DFT results

r2SCAN gives HfMnSb (P4/nmm) an average volume per atom of 19 Å³ per atom.
HSEsol gives VPt5Ag2 (I4/mmm) an average DOS within approximately ±0.2 eV of the Fermi level of 0.647 states/eV per atom.
PET-OMat-S (machine-learned potential) predicts that Hf8FeCoZn2 (I4/mmm) has an average volume per atom of 19 Å³ per atom.
MACE-MPA-0 (machine-learned potential) gives BaCuSeO6 (P312) a G_VRH of 26.06 GPa, an aggregate Young's modulus Y (VRH) of 70.26 GPa, a single-crystal elastic constant C11 of 139.0 GPa, a single-crystal elastic constant C12 of 64.20 GPa, a single-crystal elastic constant C13 of 49.08 GPa and a single-crystal elastic constant C33 of 103.6 GPa.
r2SCAN+D3(BJ) gives WTi2S2Se4 (P3m1) (-2% equibiaxial strain in (0001)) an ε_⊥ (normal to the (0001) plane) of 0.611 %.
PBEsol gives KZnCoH6 (P312) (pressure: 10 GPa) an electron effective mass of 1.25 m₀.
PBEsol gives SnCd5SeTe5 (Cm) (fixed SnGe5SeTe5 cell) an average DOS within approximately ±0.4 eV of the Fermi level of 0.276 states/eV per atom.
PBEsol predicts that W2Ru (P-3m1) has a formation energy from the elements of 0.2 eV/atom.
PBEsol gives Ni (Fm-3m) an orbital magnetic moment of the most magnetic element of 0.046 μ_B.
SCAN predicts that sodium octafluorotantalate (Na3TaF8) (C2/c) (pressure: 4 GPa) has a computed bandgap energy of 5.6 eV.
rev-vdW-DF2 predicts that Nb2CSe2 (R-3m) has an average volume per atom of 17 Å³ per atom.
SevenNet-0 (machine-learned potential) predicts that CaZrP2O8 (C2/m) (remark: without LO-TO splitting) has a highest Γ-point phonon frequency of 1150 cm^-1.